Computed values

* TiVSi2 (Pmm2), +2.4% biaxial strain in the (010) plane, other dimensions held: MACE-MPA-0 (machine-learned potential) energy relative to the unstrained cell 15.57 meV/atom, mean in-plane stress, positive in tension 7.125 GPa
* WMoO₆, isolated sheet, +1% biaxial strain in its plane: PET-OMAD-S (machine-learned potential) energy relative to the unstrained cell 2.345 meV/atom, mean in-plane stress, positive in tension 2.036 N/m
* LaPrCl6 (P-6), +0.8% biaxial strain in the (0001) plane: PET-OMat-S (machine-learned potential) energy relative to the unstrained cell 0.537 meV/atom, mean in-plane stress, positive in tension 0.334 GPa
* wurtzite CdSe (P6₃mc, hexagonal), +1% uniaxial strain along [0001]: GGA-PBEsol energy relative to the unstrained cell 0.409 meV/atom, uniaxial stress, positive in tension 0.590 GPa